Simulation summary

Calculations on Ca at the Σ9 symmetric tilt boundary with GB plane (114) and tilt axis [1-10] in bcc Mo (substituting on the most open Mo site, one solute atom per 0.84 nm²) with r2SCAN (remark: this method missed its lab check) yield a segregation energy from a substitutional site in bulk Mo (negative if bound) of -2.55 eV.

Calculations on Mn segregant at the N-terminated Mo(110)/TiN(111) coincidence interface (substituting on the most compressed Mo site, one solute atom per 0.98 nm², matched at 14:13 surface cells, rotated by 0.8°, TiN strained by 0.2% and -2.7%) with r2SCAN (remark: not checked against measurements; an idealized interface, with no sites tried inside the TiN) yield a segregation energy from a substitutional site in bulk Mo (negative if bound) of -0.04 eV.